compound  space group  system  method  smallest-magnitude principal value of the ¹⁴N hyperfine tensor [MHz]  intermediate-magnitude principal value of the ¹⁴N hyperfine tensor [MHz]  largest-magnitude principal component of the nitrogen-14 hyperfine interaction [MHz]  core polarisation term of the ¹⁴N isotropic HFCC [MHz]
wurtzite AlN  -  Al-site Zr adjacent to a N-site vacancy, charge 0, spin 1, about Cs symmetry, nucleus: N with 4 Al at 1.90 to 1.94 Å and 1 Zr at 2.86 Å, 2.86 Å from the atom with the most spin  hybrid DFT (HSE06)  7.40  7.87  10.3  -0.89
wurtzite GaN  P63mc  Li on Ga's site next to interstitial H, charge +1, spin 1, about Cs symmetry, nucleus: N with 3 Ga at 1.95 to 1.99 Å and 1 Li at 2.05 Å, with the most spin, mean of 2 alike  hybrid DFT (HSE06)  -5.22  -5.55  46.5  -17.6
BN  F-43m, No. 216  B-site C adjacent to N-site O, charge -1, spin 1/2, about Cs symmetry, nucleus: N with 4 B at 1.52 to 1.57 Å, 3.53 Å from the atom with the most spin, mean of 2 alike  hybrid DFT (HSE06)  5.67  5.71  7.11  -0.27